tetragonal HfTiGe2O8 (I-4), (001) plane strained biaxially by +1.6%, remaining dimensions unchanged; rSCAN; energy relative to the unstrained structure: 9.334 meV per atom; avg. in-plane stress (+ = tension): 9.727 GPa
triclinic C4Cl4S3 (P-1); optPBE-vdW; ΔEf: -0.1 eV per atom